According to r²SCAN, a Zn atom (bonded to 5 O; 2.80 Å from the defect) at interstitial H (charge -1; as a hydroxyl; nearest metals Ga at 2.6 Å, Zn at 2.6 Å, Zn at 2.8 Å, In at 2.9 Å and In at 3.1 Å) in amorphous InGaZnO4 (remark: such values missed their lab check; a learned potential made the glass; metals trap two of the electrons, and in HSE06 such forms are almost never as stable as charge +1) has a C_Q(⁶⁷Zn) of -21.9 MHz and an electric field gradient asymmetry parameter of 0.81.